Calculated properties

HSE gives Lu5Ru4In in P4/mmm a density of states within about 0.2 eV of the Fermi level of 0.436 states/eV per atom, a shear modulus (Hill average) of 56.72 GPa, a Young's modulus (Hill average) of 144.2 GPa, an elastic constant C11 of 217.6 GPa, an elastic constant C12 of 58.35 GPa and an elastic constant C13 of 65.94 GPa.
GGA-PBEsol gives BaBi2O4 in Cmcm a hole mass (harmonic mean over directions) of 1.257 m_e.